Computed values

| Crystal | Space group | Functional | Calculated bandgap [eV] |
|---|---|---|---|
| SnGe13Si2 | P3m1, No. 156 | HSE06 | 0.23 |